Calculated properties

r²SCAN with HSE06 band edges predicts that interstitial H in Zn3BeSe4 (I-42m) has a transition level ε(-/+) measured from the VBM of 1.51 eV and a transition level ε(-/+) measured down from the CBM of 1.47 eV.